First-principles data

| Compound | Symmetry | Theory | Result |
|---|---|---|---|
| orthorhombic Mg-Ag-Sn compound Mg6Ag5Sn | Immm, #71 | r2SCAN | Drude plasma frequency 6.12 eV; rms band velocity at the Fermi level 10.2 ×10⁵ m/s; ρ0λ product 13.9 ×10⁻¹⁶ Ω m²; lowest plasma frequency ωp 5.71 eV; maximum plasma frequency 6.78 eV; ρ × λ (best axis) 11.5 ×10⁻¹⁶ Ω m² |
| RbSrAlF6 | Imma | r2SCAN | modulus of the strontium nuclear quadrupole coupling e²Qq/h 59.3 MHz; highest NQR transition frequency for Sr 9.51 MHz; aluminum electric field gradient (Vzz) 2.77 ×10²¹ V/m²; EFG asymmetry parameter η at the Al site 0.00; modulus of the aluminum nuclear quadrupole coupling e²Qq/h 9.83 MHz; highest NQR transition frequency for Al 2.95 MHz |
| La3IrIn | P21/m | r2SCAN | interband contribution to ε2 at 0.5 eV 49; interband contribution to ε2 at 0.75 eV 41; interband contribution to ε2 at 1 eV 36; interband contribution to ε2 at 1.25 eV 27; interband contribution to ε2 at 1.5 eV 23; interband contribution to ε2 at 2 eV 20 |
| C4H4Mo2N2O6 | Pbca | r²SCAN+rVV10 shifted to the HSE06 gap | calculated absorption onset energy minus bandgap 0.89 eV; photon energy hν at the 10 per micron onset of direct absorption 3.79 eV; absorption coefficient at 589 nm from direct transitions 0.00 per μm; ideal solar cell efficiency for a 0.5 μm thick absorber with direct absorption only 3.5 % |
| triclinic AuCH5SBr3 | P1, #1 | r²SCAN+rVV10 | Drude plasma frequency 2.80 eV; rms band velocity at the Fermi level 10.6 ×10⁵ m/s; ρ0λ product 66.0 ×10⁻¹⁶ Ω m²; lowest plasma frequency ωp 0.28 eV; maximum plasma frequency 4.83 eV; ρ × λ (best axis) 22.2 ×10⁻¹⁶ Ω m² |
| TiPd5Au4 | C2/m | r2SCAN | ΔHf -0.30 eV/atom |
| monoclinic C3H3NOS2 | P2_1/c, #14 | r²SCAN+SOC | valence-band spin splitting Δv 0.00 meV; linear spin-splitting coefficient for holes 0.00 eV Å; SOC-induced conduction-band spin splitting 0.00 meV; spin-splitting coefficient α for conduction electrons 0.00 eV Å |
| Ti6RuAl | C2/m | r2SCAN | interband contribution to ε2 at 3 eV 17; interband contribution to ε2 at 5 eV 9.2 |
| Ba3Pt4Ga2 | C2/m | r2SCAN | colour parameter L* 73; a* 1; b* 4; CIELAB chroma C* 4 |
| tetragonal CaGa2SiN4 | I-42m, #121 | r2SCAN | atomic volume 11.7 Å³/atom |
| triclinic calcium silver copper fluoride (CaAgCuF6) | P-1, #2 | r²SCAN+U | calcium electric field gradient (Vzz) 3.16 ×10²¹ V/m²; EFG asymmetry parameter η at the Ca site 0.13; modulus of the calcium nuclear quadrupole coupling e²Qq/h 3.12 MHz; highest NQR transition frequency for Ca 0.667 MHz; copper electric field gradient (Vzz) -21.1 ×10²¹ V/m²; EFG asymmetry parameter η at the Cu site 0.04 |
| tetragonal barium copper osmium oxide (Ba2CuOsO6) | I4/mmm, #139 | r²SCAN+U | hyperbolic spectral bandwidth Δ(ħω) 0.23 eV; avg. Im ε_inter for λ from 800 to 2500 nm 0.17 |